Simulation summary

We ran r2SCAN on orthorhombic GdCrO3 and found that its degree of elongation of the equilibrium particle shape is 1.01, its flatness of the Wulff construction is 1.03, its weighted surface energy of the Wulff shape is 1.679 J m-2 and its formation energy of a 5 nm nanoparticle is -3.001 eV atom⁻¹.
We ran r2SCAN+rVV10 on Sr-åkermanite (Sr2MgSi2O7) [P-42_1m] and found that its degree of elongation of the equilibrium particle shape is 1, its flatness of the Wulff construction is 1.27, its surface area fraction of the dominant form on the equilibrium crystal shape is 40 %, its weighted surface energy of the Wulff shape is 1.333 J m-2, its formation energy of a 5 nm nanoparticle is -3.146 eV atom⁻¹ and its sphericity of the equilibrium crystal shape is 0.95.
When Ni2CrSe4 [Imma] is calculated with r2SCAN (remark: with most of the surface rearranged), the degree of elongation of the equilibrium particle shape is 1.2, the flatness of the Wulff construction is 1.17, the surface area fraction of the dominant form on the equilibrium crystal shape is 42 %, the weighted surface energy of the Wulff shape is 0.524 J m-2, the formation energy of a 5 nm nanoparticle is -0.425 eV atom⁻¹ and the sphericity of the equilibrium crystal shape is 0.88.
When BaCu3Se3 [Pm-3n] is calculated with r2SCAN+rVV10, the degree of elongation of the equilibrium particle shape is 1, the flatness of the Wulff construction is 1, the weighted surface energy of the Wulff shape is 0.495 J m-2, the formation energy of a 5 nm nanoparticle is -0.712 eV atom⁻¹ and the sphericity of the equilibrium crystal shape is 0.94.
We ran r2SCAN on Ti2TaSn [Cmcm] and found that its degree of elongation of the equilibrium particle shape is 1.14, its flatness of the Wulff construction is 1.102, its surface area fraction of the dominant form on the equilibrium crystal shape is 34 %, its weighted surface energy of the Wulff shape is 1.86 J m-2, its formation energy of a 5 nm nanoparticle is -0.031 eV atom⁻¹ and its sphericity of the equilibrium crystal shape is 0.94.
We ran r2SCAN+rVV10 on Hf5Al3 [P6_3/mcm] and found that its degree of elongation of the equilibrium particle shape is 1, its flatness of the Wulff construction is 1.077, its surface area fraction of the dominant form on the equilibrium crystal shape is 37 %, its weighted surface energy of the Wulff shape is 2.18 J m-2, its formation energy of a 5 nm nanoparticle is -0.002 eV atom⁻¹ and its sphericity of the equilibrium crystal shape is 0.98.
When ordered Hf0.5Ti0.5C [R-3m] is calculated with r2SCAN, the degree of elongation of the equilibrium particle shape is 1, the flatness of the Wulff construction is 1.005, the surface area fraction of the dominant form on the equilibrium crystal shape is 100 %, the weighted surface energy of the Wulff shape is 1.77 J m-2, the formation energy of a 5 nm nanoparticle is -0.800 eV atom⁻¹ and the sphericity of the equilibrium crystal shape is 0.81.
We ran r2SCAN on Y2Cr2O7 [Fd-3m] and found that its degree of elongation of the equilibrium particle shape is 1.07, its flatness of the Wulff construction is 1, its surface area fraction of the dominant form on the equilibrium crystal shape is 44 %, its weighted surface energy of the Wulff shape is 1.01 J m-2, its formation energy of a 5 nm nanoparticle is -2.876 eV atom⁻¹ and its sphericity of the equilibrium crystal shape is 0.914.
When Co2B [I4/mcm] is calculated with r2SCAN+rVV10, the degree of elongation of the equilibrium particle shape is 1.02, the flatness of the Wulff construction is 1, the weighted surface energy of the Wulff shape is 3.03 J m-2, the formation energy of a 5 nm nanoparticle is 0.009 eV atom⁻¹ and the sphericity of the equilibrium crystal shape is 0.95.
We ran r2SCAN on A15 Nb3Ge and found that its degree of elongation of the equilibrium particle shape is 1, its flatness of the Wulff construction is 1, its weighted surface energy of the Wulff shape is 2.024 J m-2, its formation energy of a 5 nm nanoparticle is -0.069 eV atom⁻¹ and its sphericity of the equilibrium crystal shape is 0.98.
We ran r2SCAN on CuAlCr4S8 [F-43m] (remark: with most of the surface rearranged) and found that its degree of elongation of the equilibrium particle shape is 1, its flatness of the Wulff construction is 1, its surface area fraction of the dominant form on the equilibrium crystal shape is 65 %, its weighted surface energy of the Wulff shape is 0.71 J m-2, its formation energy of a 5 nm nanoparticle is -0.963 eV atom⁻¹ and its sphericity of the equilibrium crystal shape is 0.895.
When Hf3ZnN [Cmcm] is calculated with r2SCAN, the degree of elongation of the equilibrium particle shape is 1.02, the flatness of the Wulff construction is 1.05, the surface area fraction of the dominant form on the equilibrium crystal shape is 30.9 %, the weighted surface energy of the Wulff shape is 2.13 J m-2, the formation energy of a 5 nm nanoparticle is -0.706 eV atom⁻¹ and the sphericity of the equilibrium crystal shape is 0.95.